DFT results

rhombohedral Au2AgAl (R-3m) was studied in GGA-PBEsol, where its electrical resistivity at 300 K equals 8.3 micro-ohm cm.